| compound | system | functional | remark | ground-state QTAIM charge of Zr [e] | atoms-in-molecules (AIM) charge on Zr with the core vacancy present and its charge counted [e] |
|---|---|---|---|---|---|
| hydroxylated monoclinic ZrO2(-111) surface (4.5 bridging OH/nm²) | surface Zr atom (bonded to 6 O, and to O of the adsorbate; 1.3 Å below the adsorbate-free surface's top heavy atom) beside intact adsorbed MeSO3H, coverage 0.75 × 10¹⁴ cm⁻² | r²SCAN on r²SCAN+rVV10 geometries | at best metastable, as a reacted form is lower; a bond of the surface opens | 2.68 | 2.72 |